First-principles data

orthorhombic Ni3Y2Si5 in #72, neutral silicon monovacancy (V_Si), site 8g at 0 0.24 0.25, Si-rich
functional: DFT-r2SCAN
formation energy: 1.52 eV

tetragonal Ni2CeSb2 in #129, neutral nickel monovacancy (V_Ni), site 2a at 0.75 0.25 0, Ni-rich
functional: DFT-r2SCAN
formation energy: 0.28 eV

cubic iron mononitride in #216, neutral nitrogen monovacancy (V_N), N-rich
functional: DFT-r2SCAN
formation energy: 1.86 eV

Al2Ge2O7 in C2/c, neutral O vacancy, site 4e at 0 0.67 0.25, O-rich
functional: DFT-r2SCAN
formation energy: 3.55 eV

monoclinic CrLa2O6 in #15, neutral chromium monovacancy (V_Cr), Cr-rich
functional: DFT-r2SCAN
formation energy: 9.51 eV

rhombohedral mercury(II) orthoborate in #167, neutral mercury monovacancy (V_Hg), Hg-rich
functional: r2SCAN+rVV10
formation energy: 3.98 eV

β-pyrochlore Os2KO6, neutral potassium monovacancy (V_K), K-rich
functional: DFT-r2SCAN
formation energy: 3.61 eV

rhombohedral NpAcN3 in #167, neutral actinium monovacancy (V_Ac), Ac-rich
functional: DFT-r2SCAN
formation energy: 8.09 eV

SrPdIn in Pnma, neutral Sr vacancy, Sr-rich
functional: DFT-r2SCAN
formation energy: 2.56 eV

orthorhombic bismuth metasilicate in #36, neutral silicon monovacancy (V_Si), Si-rich
functional: DFT-r2SCAN
formation energy: 10.80 eV

monoclinic Tm6BaGe7O24 in #11, neutral germanium monovacancy (V_Ge), site 4f at 0.26 0.67 0.74, Ge-rich
functional: DFT-r2SCAN
formation energy: 9.19 eV

orthorhombic In4Rh2Y5 in #55, neutral indium monovacancy (V_In), site 4h at 0.21 0.57 0.5, In-rich
functional: DFT-r2SCAN
formation energy: 2.13 eV

Ca4Bi2Te in I-42d, neutral Bi vacancy, Bi-rich
functional: r2SCAN+rVV10
formation energy: 3.95 eV

L21 InMnPd2, neutral palladium monovacancy (V_Pd), Pd-rich
functional: DFT-r2SCAN
formation energy: 1.16 eV

MgAlON in Pca21, neutral N vacancy, N-rich
functional: DFT-r2SCAN
formation energy: 5.90 eV

LaC6N9 in Cmcm, neutral N vacancy, site 8f at 0 0.34 0.01, N-rich
functional: DFT-r2SCAN
formation energy: 1.92 eV

monoclinic Mo2TaO8 in #8, neutral oxygen monovacancy (V_O), site 2a at 0.67 0 0.46, O-rich
functional: r2SCAN+U
formation energy: 3.37 eV

orthorhombic PdZrGe in #62, neutral palladium monovacancy (V_Pd), Pd-rich
functional: DFT-r2SCAN
formation energy: 2.14 eV

hexagonal Ni13Y3B2 in #191, neutral nickel monovacancy (V_Ni), site 4h at 1/3 2/3 0.32, Ni-rich
functional: DFT-r2SCAN
formation energy: 1.13 eV

Tl-1212 Cu2YBa2TlO7, neutral oxygen monovacancy (V_O), site 1c at 0.5 0.5 0, O-rich
functional: DFT-r2SCAN
remark: Another defect let the crystal relax to a form that is 11 meV per atom lower, so the crystal is unstable at 0 K, and these numbers are for the undistorted form
formation energy: 0.89 eV

RuNbO4 in I41md, neutral O vacancy, site 8b at 0 0.2 0.74, O-rich
functional: DFT-r2SCAN
formation energy: 4.31 eV

monoclinic tellurium dioxide in #15, neutral tellurium monovacancy (V_Te), Te-rich
functional: r2SCAN+rVV10
formation energy: 5.82 eV

monoclinic In5Bi3S12 in #12, neutral bismuth monovacancy (V_Bi), site 4i at 0.45 0 0.29, Bi-rich
functional: DFT-r2SCAN
formation energy: 2.82 eV

AlB2-type chromium diboride, neutral boron monovacancy (V_B), B-rich
functional: DFT-r2SCAN
formation energy: 1.27 eV

tetragonal ZrGeTe in #129, neutral zirconium monovacancy (V_Zr), Zr-rich
functional: DFT-r2SCAN
formation energy: 4.23 eV

hexagonal Ga4BaO7 in #176, neutral barium monovacancy (V_Ba), Ba-rich
functional: DFT-r2SCAN
formation energy: 10.42 eV

triclinic Bi4O7 in #2, neutral oxygen monovacancy (V_O), site 2i at 0.29 0.05 0.44, O-rich
functional: DFT-r2SCAN
formation energy: 0.91 eV

Zr2Au in I4/mmm, neutral Au vacancy, Au-rich
functional: DFT-r2SCAN
formation energy: 2.06 eV

alpha-YSF in P4/nmm, neutral Y vacancy, Y-rich
functional: DFT-r2SCAN
formation energy: 9.47 eV

zirconium carbosulfide MAX phase, neutral sulfur monovacancy (V_S), S-rich
functional: DFT-r2SCAN
formation energy: 4.64 eV

orthorhombic Sc2TeSe2 in #71, neutral tellurium monovacancy (V_Te), Te-rich
functional: r2SCAN+rVV10
formation energy: 3.24 eV

tetragonal Mg3SrSiN4 in #88, neutral nitrogen monovacancy (V_N), site 16f at 0.08 0.07 0.69, N-rich
functional: DFT-r2SCAN
formation energy: 4.43 eV